Computed values

Formula, Space group, Functional, Largest sphere-integrated Ni moment magnitude [μB], Largest sphere-integrated O moment magnitude [μB]
SnNi₃Li₄O₈, "C2/m, no. 12", HSE06, 1.70, 0.16